{"formula": "Si (silicon)", "case": "zinc-arsenic pair (ZnSi–AsSi), charge +1, spin 1, about C3v symmetry, nucleus: Si with 4 Si at 2.35 to 2.36 Å, 5.95 Å from the atom with the most spin, mean of 3 alike", "xc": "PBEsol on HSE06 geometries", "remark": "the ground state is unsure; probably depends on the cell's size", "site spin magnetisation (Voronoi-cell integration) [electrons]": 0.021}
{"formula": "m-hafnia", "case": "hydrogen-titanium pair (H(i)–Ti(Hf)), charge 0, spin 1/2, about C1 symmetry, nucleus: Hf with 7 O at 2.06 to 2.25 Å, 3.32 Å from the atom with the most spin", "xc": "DD-PBE0 on HSE06 geometries", "site spin magnetisation (Voronoi-cell integration) [electrons]": 0.003}
{"formula": "β-silicon nitride", "sg": "#176", "case": "interstitial tantalum atom (Ta(i)), charge +3, spin 1, about S6 symmetry, nucleus: Ta with 6 N at 2.34 Å, part of the defect and with the most spin", "xc": "r²SCAN on HSE06 geometries", "site spin magnetisation (Voronoi-cell integration) [electrons]": 1.540}
{"formula": "4H-silicon carbide", "sg": "#186", "case": "vacancy-vacancy pair (VSi–VC), 4H polytype, charge 0, spin 1, on the hexagonal site of Si and the quasi-cubic site of C, about Cs symmetry, nucleus: Si with 4 C at 1.83 to 1.90 Å, 1.83 Å from the atom with the most spin", "xc": "DD-PBE0 on HSE06 geometries", "remark": "the ground state is unsure", "site spin magnetisation (Voronoi-cell integration) [electrons]": 0.017}
{"formula": "rutile SnO2", "sg": "P42/mnm", "case": "N on O's site, charge +2, spin 1/2, about C1 symmetry, nucleus: Sn with 5 O at 2.02 to 2.06 Å and 1 N at 2.25 Å, 2.25 Å from the atom with the most spin", "xc": "HSE", "remark": "this charge is never the stable one", "site spin magnetisation (Voronoi-cell integration) [electrons]": -0.004, "l = 0 projected spin population in the atom's PAW sphere [electrons]": -0.004, "net p-electron spin within the atom's projector augmented-wave sphere [electrons]": -0.005, "f-projected spin magnetization within the atom's PAW sphere [electrons]": 0.002}
{"formula": "quartz (silica)", "sg": "#154", "case": "oxygen-carbon pair (O(i)–C(Si)), charge +1, spin 1/2, about C1 symmetry, nucleus: Si with 4 O at 1.61 Å, 3.2 Å from the atom with the most spin", "xc": "PBEsol on HSE06 geometries", "site spin magnetisation (Voronoi-cell integration) [electrons]": 0.000}
{"formula": "zinc-blende SiGe", "sg": "#216", "case": "vacant silicon site (VSi), an ordered alloy, charge -3, spin 1/2, about C2v symmetry, nucleus: Si with 4 Ge at 2.40 to 2.44 Å, 4.47 Å from the atom with the most spin, mean of 4 alike", "xc": "DD-PBE0 on HSE06 geometries", "site spin magnetisation (Voronoi-cell integration) [electrons]": 0.010}
{"formula": "GaAs (gallium arsenide)", "case": "vacant arsenic site (VAs), charge 0, spin 1/2, about Cs symmetry, nucleus: Ga with 3 As at 2.50 to 2.63 Å and 1 Ga at 2.90 Å, 3.59 Å from the atom with the most spin, mean of 2 alike", "xc": "HSE", "remark": "this charge is never the stable one", "site spin magnetisation (Voronoi-cell integration) [electrons]": 0.046, "l = 0 projected spin population in the atom's PAW sphere [electrons]": 0.015, "net p-electron spin within the atom's projector augmented-wave sphere [electrons]": 0.009, "Nd↑ − Nd↓ in the atom's PAW sphere [electrons]": 0.007}